Simulation summary

Compound  Case  Method  Remark  out-of-plane component of the cation–anion relative polar displacement for cation layer 1 [angstrom]  out-of-plane component of the cation–anion relative polar displacement for cation layer 2 [angstrom]  out-of-plane component of the cation–anion relative polar displacement for cation layer 3 [angstrom]  out-of-plane component of the cation–anion relative polar displacement for cation layer 4 [angstrom]  out-of-plane component of the cation–anion relative polar displacement for cation layer 5 [angstrom]  out-of-plane component of the cation–anion relative polar displacement for cation layer 6 [angstrom]
short-circuited W(110)/wurtzite ZnO(0001)/W(110) capacitor  8 cation planes thick, bcc W strained to fit the film, single domain, planes counted from the interface that the polarization points away from  r2SCAN+rVV10  not checked against measurements; an interface reacted  0.98  0.67  0.65  0.63  0.62  0.62
short-circuited W(110)/wurtzite Al0.67Sc0.33N(0001)/W(110) capacitor  10 cation planes thick, ordered alloy with zigzag chains of the rarer cation, bcc W strained to fit the film, abrupt single-domain model, planes counted from the interface that the polarization points away from  r2SCAN+rVV10  not checked against measurements  0.54  0.52  0.52  0.52  0.52  0.52
wurtzite-type Al0.67Sc0.33N(0001) capacitor with Ti-terminated TiN(111) electrodes at zero bias  8 cation planes thick, ordered alloy with zigzag chains of the rarer cation, rock-salt TiN strained to fit the film, single domain, with Al in place of the metal of the electrode's first plane at its top interface, polarized away from the top interface, planes counted from the interface that the polarization points away from  r2SCAN+rVV10  not checked against measurements; the electrode is strained by up to 5.6%; an interface reacted  1.19  0.57  0.53  0.53  0.54  0.53
short-circuited Mo(110)/wurtzite Al0.67Sc0.33N(0001)/Mo(110) capacitor  8 cation planes thick, ordered alloy with zigzag chains of the rarer cation, bcc Mo strained to fit the film, abrupt single-domain model, polarized from bottom to top, with one N vacancy in the layer of cation plane 3 from the bottom, one per 83 Å², neutral cell, planes counted from the interface that the polarization points away from  r2SCAN+rVV10  not checked against measurements  0.50  0.45  0.50  0.54  0.54  0.53
shorted MIM structure with VN(001) plates and a (001)-oriented P4mm KNbO3 insulator  16 cation planes thick, ending in NbO2 below and KO above, rock-salt VN strained to fit the film, started as one domain, polarized away from the top interface, planes counted from the interface that the polarization points away from  r2SCAN+rVV10  not checked against measurements  0.50  0.26  0.17  0.21  0.12  0.18